At the GW (G0W0 from r2SCAN) level, BaPdO₃ (space group P6₃/mmc) shows a theoretical electronic band gap of 3.04 eV.
According to SCAN, Zr6AlSn (space group P4/mmm) (remark: doubtful: it includes the strain energy of another functional's geometry) has a ΔH_f of -0.38 eV atom⁻¹.
According to PET-OMat-S (machine-learned potential), YScO₂ (space group R3̄m) (remark: without LO-TO splitting) has a highest Γ-point phonon frequency of 618 cm⁻¹.
According to evGW0@r2SCAN, Ba₄PbO₅ (space group I4) (ε_biax = +2% in the (001) plane) has a theoretical direct band gap of 3.754 eV.
At the HSE level, wurtzite BP (space group P63mc) shows a lowest zone-centre optic mode frequency (negative when imaginary) of 222.9 cm⁻¹.
According to AM05, VGe₂ (vanadium digermanide) (space group P6₂22) has a ΔH_f of -0.26 eV atom⁻¹.
At the mTASK level, MgAg₂SnSe₃Te (space group Cm) shows an electron effective mass of 0.20 m0.
According to r²SCAN, FeNbF₆ (space group Fm3̄m) (remark: doubtful: the run may have ended in a false, metastable or unconverged electronic or spin state; without LO-TO splitting) has a highest Γ-point phonon frequency of 872 cm⁻¹.
At the GGA-PBEsol level, Co4Si (space group I4/m) shows a magnetic moment of 0.83 Bohr magnetons per atom.
According to SCAN+rVV10, Fe₇Al₂ (space group P3̄m1) has an electronic density of states near the Fermi level (within about 0.2 eV) of 0.512 states/eV per atom, a near-E_F spin polarization of -36.51 % and a largest atomic spin magnetic moment of 2.544 Bohr magnetons.
According to r²SCAN, CaLa₂Cd₃ (space group P4/mmm) has a ρ of 6.111 g/cc, a nearest-neighbor distance averaged over all atoms of 3.366 Å, an a-axis length of 3.891 Å, a cell length c of 11.76 Å and an average nearest-neighbor distance at the 8-coordinate Cd site of 3.378 Å.
At the rVV10 level, Ge₃S₂Se₄ (space group P3m1) shows a lowest zone-centre optic mode frequency (negative when imaginary) of 20.23 cm⁻¹.